| Compound | Space group | Theory | Result |
|---|---|---|---|
| ZrK2RbF7 | Cm | r²SCAN | mean Bader charge (Rb) 0.92 e; mean Bader charge (K) 0.90 e; mean Bader charge (Zr) 2.87 e; mean Bader charge (F) -0.80 e |
| Ba6TlTe2I3 | C2/m | r²SCAN+rVV10 | mean Bader charge (Tl) -2.15 e; mean Bader charge (Ba) 1.29 e; mean Bader charge (Te) -1.47 e; mean Bader charge (I) -0.89 e |
| SrCa3Sn4O12 | Pm | r²SCAN+SOC | r2SCAN gap with the coupling 3.05 eV |
| NaLa2C3O9F | P-6m2 | r²SCAN | hole mass (in the ab plane) 1.4 m_e |
| AgNaRbF6 | C2 | r²SCAN | volume 18.6 Å³ per atom |
| Th3Ce5N8 | R-3m | r²SCAN | net moment 0.26 μB per atom |
| Th4Cm3O14 | C2/m | r²SCAN | electron mass (along b) 4.0 m_e; electron mass (at 7° from [10−1]) 13 m_e; electron mass (at 26° from the normal to the ab plane) 29 m_e |
| Er(ClO4)3·H2O | P-1 | r²SCAN shifted to the HSE06 gap | refractive index at 589 nm (at 47° from a) 1.62; refractive index at 589 nm (at 18° from b) 1.63; refractive index at 589 nm (at 46° from a) 1.64 |
| NiC2O4 | P21/c | r²SCAN+U | Neel temperature 50 K; mean field temperature 69 K; Curie Weiss temperature -67 K; magnon bandwidth 18 meV; fastest magnon speed 11 km/s; slowest magnon speed 5.4 km/s |
| Ir3NiHf4 | I4/mmm | r²SCAN | plasma frequency 4.68 eV; rms Fermi velocity 4.40 ×10⁵ m/s; resistivity times mean free path 10.5 ×10⁻¹⁶ Ω m²; lowest plasma frequency 4.20 eV; highest plasma frequency 4.90 eV; resistivity times mean free path along best axis 9.68 ×10⁻¹⁶ Ω m² |
| CeBrCl3 | C2/m | r²SCAN+rVV10 | mean Bader charge (Ce) 2.17 e; mean Bader charge (Br) -0.46 e; mean Bader charge (Cl) -0.57 e |
| BaIrSnGe2 | I4mm | r²SCAN | interband ε2 (3 eV) 11; interband ε2 (5 eV) 7.8 |
| BiRh4Sb12 | Im-3 | r²SCAN | elastic constant (C11) 187 GPa; elastic constant (C12) 50.6 GPa; elastic constant (C44) 41.9 GPa |
| Ba2FeCl6 | P21/c | r²SCAN+U+rVV10 shifted to the HSE06 gap | refractive index at long wavelengths 1.79; electronic permittivity 3.22; refractive index at 589 nm 1.82; birefringence at long wavelengths 0.029; birefringence at 589 nm 0.031; Abbe number 40 |
| CrTiWO6 | P42nm | r²SCAN+U shifted to the HSE06 gap | refractive index at 589 nm (across c) 2.94; refractive index at 589 nm (along c) 3.25 |
| RbAuSe2O8 | C2/m | r²SCAN | bulk modulus 25 GPa |
| Dy5Bi3 | Pnma | r²SCAN+rVV10 | energy of formation -0.88 eV per atom |
| PdAgZn2 | P4/mmm | r²SCAN | interband ε2 (3 eV) 4.0; interband ε2 (5 eV) 5.6 |
| MgCuCaF6 | C2/c | r²SCAN+U | magnetisation 0.10 T |
| La2SnO2Se3 | Pnma | r²SCAN+SOC | valence spin splitting 0.00 meV; valence spin splitting coefficient α 0.00 eV Å; conduction spin splitting 0.00 meV; conduction spin splitting coefficient α 0.00 eV Å |
| InTaO3 | C2/m | r²SCAN | electron density of states mass 1.0 m_e; effective density of conduction states at 300 K 2.6e+19 per cm³; distance to the next conduction band 0.40 eV; hole mass 2.3 m_e; hole density of states mass 4.8 m_e; effective density of valence states at 300 K 2.6e+20 per cm³ |
| LaRuRhB2 | F222 | r²SCAN | mean Bader charge (La) 1.62 e; mean Bader charge (Ru) -0.49 e; mean Bader charge (Rh) -0.60 e; mean Bader charge (B) -0.27 e |
| Y2MgSn2 | P4/mbm | r²SCAN | field gradient Vzz (Y) 2.77 ×10²¹ V/m²; field gradient's asymmetry (Y) 0.89; field gradient Vzz (Mg) -0.10 ×10²¹ V/m²; field gradient's asymmetry (Mg) 0.00; quadrupole coupling size (Mg) 0.459 MHz; highest NQR line (Mg) 0.138 MHz |
| Pd5MnS | P4/mmm | r²SCAN | log moment slope with log volume 0.12; hydrostatic bulk modulus 157 GPa |
| UNa2Br6 | P-3m1 | r²SCAN+U | field gradient Vzz (Na) 0.177 ×10²¹ V/m²; field gradient's asymmetry (Na) 1; quadrupole coupling size (Na) 0.445 MHz; highest NQR line (Na) 0.257 MHz |
| ordered In0.5Ga0.5F2 | C2/c | r²SCAN | bulk modulus 40 GPa |
| Co2GeO4 | Fd-3m | r²SCAN+U | distance to the next valence band of its spin 0.12 eV |
| Sr11Bi10 | I4/mmm | r²SCAN+rVV10 | net spin moment (with spin-orbit coupling) 0.00 μB per formula unit |
| AlCuHf | P-62m | r²SCAN | states at the Fermi level 0.28 per eV per atom |
| BiSr4P2 | I-42d | r²SCAN+rVV10 | reflectance (450 nm) 36 %; reflectance (550 nm) 25 %; reflectance (633 nm) 18 %; reflectance (650 nm) 16 % |
| Mn3RbCs2Cl9 | R-3m | r²SCAN+U+rVV10 shifted to the HSE06 gap | refractive index at long wavelengths 1.74; electronic permittivity 3.04; refractive index at 589 nm 1.77; birefringence at long wavelengths 0.013; birefringence at 589 nm 0.014; Abbe number 42 |
| HgTl2GeTe4 | I-42m | r²SCAN shifted to the HSE06 gap+SOC | refractive index at 589 nm (across c) 3.81; refractive index at 589 nm (along c) 4.55 |